DFT results

LAK on r²SCAN geometries predicts that an O atom (bonded to 3 In and 1 Zn; to 3 In without the defect; 3.63 Å from the defect) at an O vacancy with one H 3.7 Å away (charge +1; as H on metal; the missing O was bonded to 3 In and 1 Zn; the metals nearest to the vacant site are Zn at 1.6 Å, In at 2.1 Å, In at 2.6 Å, Zn at 3.0 Å and In at 3.0 Å) in In-Ga-Zn oxide (amorphous, 5:1:3 metal atomic ratio) (remark: such values missed their lab check; a learned potential made the glass) has a ¹⁷O C_Q of 3.04 MHz.
DFT (r2SCAN) predicts that an O atom (bonded to 1 In and 3 Zn; 2.83 Å from the defect) at interstitial H (charge -1; as H on metal; nearest metals Zn at 1.7 Å, Zn at 1.8 Å, Zn at 2.4 Å, Zn at 3.0 Å and Zn at 3.3 Å) in a-InZnO (In:Zn = 1:3) (remark: not checked against measurements; a learned potential made the glass; it may ionize in a larger cell; usually not the lowest form at this charge; without the cell's charged background, about 0.2 eV higher per unit of positive charge; with the core hole its sign may differ) has an initial-state chemical shift of the O 1s binding energy from its mean in the defect-free film of -0.55 eV and an O 1s binding energy shift without final-state effects, relative to the same atom in the absence of the defect of -0.28 eV.